Task: estimate the hybrid DFT (HSE06) result for the (100) surface of Fe2PdNi [I4/mmm] (5.4 Å film) (remark: doubtful: the cells may be in different spin or electronic states, so their differences needn't come from the stated change).
Answer: magnetic moment 1.93 Bohr magnetons per atom

Q: What does rVV10 give for a sheet of Ca2FeO3Br [P4/nmm] (2 layers) (remark: not the ground state)?
A: The magnetic moment is 0.60 Bohr magnetons per atom.

Q: What does DFT (PBEsol) give for the (11-20) surface of rhombohedral Sr-Co-Ni compound SrCoNi2 [R-3m, #166] (d_slab = 4.0 Å)?
A: The magnetic moment is 0.69 Bohr magnetons per atom.

Q: What does PBEsol+U+SOC give for rhombohedral rubidium chromium selenide (RbCrSe2) [R3m, #160]?
A: The magnetic moment is 0.75 Bohr magnetons per atom.

Task: estimate the DFT (PBEsol) result for Hf3VN4 [Pm-3m] (remark: not the ground state).
Answer: magnetic moment 0.24 Bohr magnetons per atom

Q: What does r2SCAN+rVV10 give for the (010) surface of monoclinic Co-Cu-Al compound CoCu2Al [C2/m, #12] (d_slab = 6.7 Å)?
A: The magnetic moment is 0.39 Bohr magnetons per atom.

Task: estimate the DFT (PBEsol) result for tetragonal manganese germanide (MnGe2) [I4/mcm, #140].
Answer: magnetic moment 0.45 Bohr magnetons per atom

Task: estimate the DFT (r2SCAN) result for the (100) surface of tetragonal potassium cerium selenide (KCeSe4) [P4/nbm, #125] (d_slab = 6.3 Å).
Answer: magnetic moment 0.17 Bohr magnetons per atom

Q: What does DFT (r2SCAN) give for rhombohedral Nb-Co-Ni-Ag compound NbCo3NiAg [R3m, #160]?
A: The magnetic moment is 0.70 Bohr magnetons per atom.

Q: What does DFT-LDA give for tetragonal manganese nickel silicide (MnNi4Si6) [I-42m, #121]?
A: The magnetic moment is 0.31 Bohr magnetons per atom.

Q: What does DFT (r2SCAN) give for the (100) surface of tetragonal cerium rhodium germanide (CeRh2Ge2) [I4/mmm, #139] (d_slab = 4.1 Å) (remark: doubtful)?
A: The magnetic moment is 0.17 Bohr magnetons per atom.

Task: estimate the DFT (r2SCAN) result for hexagonal Sm-Ag-Pb compound SmAgPb [P63mc, #186].
Answer: magnetic moment 1.91 Bohr magnetons per atom